Computed values

Hf3Au5 in P4/mmm was studied in r2SCAN+SOC, where its density of states within about 0.4 eV of the Fermi level equals 0.481 states/eV per atom.
A niobium-on-platinum substitution in PtTe in R-3m (substitution level 1/14) was studied in r2SCAN+rVV10, where its density of states within about 0.4 eV of the Fermi level equals 0.444 states/eV per atom.
Within HSE06, Mg2RhAl3 in P63/mmc is found to have a density of states within about 0.4 eV of the Fermi level of 0.335 states/eV per atom.
Substitutional magnesium in gold (substitution level 1/27) was studied in PBEsol, where its density of states within about 0.4 eV of the Fermi level equals 0.308 states/eV per atom.
A tin-on-titanium substitution in TiPdTe4 in P-3m1 (substitution level 1/4) was studied in rVV10, where its density of states within about 0.4 eV of the Fermi level equals 0.498 states/eV per atom.
Ti4CrN4 in I4/m was studied in LDA, where its density of states within about 0.4 eV of the Fermi level equals 0.454 states/eV per atom, its spin polarisation near the Fermi level equals -10.07 % and its largest spin moment on one atom equals 0.557 μB.
Within r2SCAN+SOC, an indium-on-aluminum substitution in AuAl in Cmcm (substitution level 1/12) (remark: doubtful) is found to have a density of states within about 0.4 eV of the Fermi level of 0.249 states/eV per atom.
MnFe2Co4Pd2 in P3m1 was studied in LDA, where its density of states within about 0.4 eV of the Fermi level equals 1.263 states/eV per atom, its spin polarisation near the Fermi level equals -38.97 % and its largest spin moment on one atom equals 2.959 μB.
Zn substituting for Pt in Mg5Rh4Pt in P4/mmm (1 in 4) was studied in PBEsol, where its density of states within about 0.4 eV of the Fermi level equals 0.583 states/eV per atom.
A neutral vacant sulfur site in Ti3CoS6 in R-3 (cell size N_atoms = 30) was studied in r2SCAN+rVV10, where its density of states within about 0.4 eV of the Fermi level equals 0.575 states/eV per atom.
TaVPt6 in P4/mmm was studied in PBEsol, where its density of states within about 0.4 eV of the Fermi level equals 0.811 states/eV per atom, its spin polarisation near the Fermi level equals 67.88 % and its largest spin moment on one atom equals 1.857 μB.
Se substituting for S (site 2 of 3) in PtTa2S6 in C2/m (1 in 18) was studied in rVV10, where its density of states within about 0.4 eV of the Fermi level equals 0.134 states/eV per atom.
A neutral oxygen interstitial in Ag2IrF6 in P-31m (cell size N_atoms = 27) was studied in LDA, where its density of states within about 0.4 eV of the Fermi level equals 0.562 states/eV per atom, its spin polarisation near the Fermi level equals -24.81 %, its net spin moment of the cell equals 4.074 μB and its largest spin moment on one atom equals 0.736 μB.
A lutetium-on-titanium substitution in hexagonal titanium diboride (substitution level 1/8) was studied in PBEsol, where its density of states within about 0.4 eV of the Fermi level equals 0.136 states/eV per atom.
A scandium-on-aluminum substitution in β1-Cu3Al (substitution level 1/8) was studied in r2SCAN, where its density of states within about 0.4 eV of the Fermi level equals 0.281 states/eV per atom.
Within r2SCAN, a fluorine-on-nitrogen substitution (site 1 of 2) in ditantalum nitride in P-31m (substitution level 1/9) is found to have a density of states within about 0.4 eV of the Fermi level of 0.426 states/eV per atom.
Within optB86b-vdW, a neutral scandium self-interstitial in ScHfSb in P4/nmm (cell size N_atoms = 24) is found to have a density of states within about 0.4 eV of the Fermi level of 0.859 states/eV per atom.
Sc substituting for Hf (14-fold site) in Hf2NiCu3Al2 in P3m1 (1 in 8) was studied in HSE06, where its density of states within about 0.4 eV of the Fermi level equals 0.334 states/eV per atom.
Within r2SCAN, a neutral Cu vacancy in Li2CuAs in P-3m1 (32-atom cell) is found to have a density of states within about 0.4 eV of the Fermi level of 0.103 states/eV per atom.
A strontium-on-ruthenium substitution in ruthenium dioxide in P4_2/mnm (substitution level 1/8) was studied in r2SCAN, where its density of states within about 0.4 eV of the Fermi level equals 0.560 states/eV per atom.
Fe13Ge3 in Pm-3m was studied in MS1, where its density of states within about 0.4 eV of the Fermi level equals 0.794 states/eV per atom, its spin polarisation near the Fermi level equals -22.05 % and its largest spin moment on one atom equals 2.481 μB.
Within PBEsol, a rhodium-on-silicon substitution in Co2HfSi2 in I4/mmm (substitution level 1/10) is found to have a density of states within about 0.4 eV of the Fermi level of 0.608 states/eV per atom.
A germanium-on-carbon substitution in Mn2ZnC in R-3m (substitution level 1/7) was studied in r2SCAN, where its density of states within about 0.4 eV of the Fermi level equals 0.463 states/eV per atom, its spin polarisation near the Fermi level equals -27.25 % and its largest spin moment on one atom equals 2.750 μB.
Within r2SCAN+SOC, a nitrogen-on-carbon substitution in Nb2CSSe in P3m1 (substitution level 1/7) is found to have a density of states within about 0.4 eV of the Fermi level of 0.283 states/eV per atom.
Within HSE06, Ni3AgAl4 in P4/mmm is found to have a density of states within about 0.4 eV of the Fermi level of 0.260 states/eV per atom.
3R-tantalum diselenide was studied in r2SCAN-L, where its density of states within about 0.4 eV of the Fermi level equals 0.651 states/eV per atom.
Within v2-sregTM, Ti6Bi2As in P31m is found to have a density of states within about 0.4 eV of the Fermi level of 0.944 states/eV per atom.
A silicon-on-arsenic substitution (4-fold site) in LaCoNiAs2 in Cmme (substitution level 1/12) was studied in LDA, where its density of states within about 0.4 eV of the Fermi level equals 0.656 states/eV per atom.
A niobium-on-titanium substitution in ZrTiFe2 in P4/mmm (substitution level 1/8) was studied in HSE06, where its density of states within about 0.4 eV of the Fermi level equals 0.201 states/eV per atom.
An antimony-on-bismuth substitution in SrCuBi in P-6m2 (substitution level 1/8) was studied in r2SCAN, where its density of states within about 0.4 eV of the Fermi level equals 0.226 states/eV per atom.
Within r2SCAN, Sr2Pt3AgSn4 in P-4m2 is found to have a density of states within about 0.4 eV of the Fermi level of 0.422 states/eV per atom.
Within vdW-DF2, Ag substituting for In in Hf2Nb2In in I4/mmm (1 in 5) is found to have a density of states within about 0.4 eV of the Fermi level of 0.927 states/eV per atom.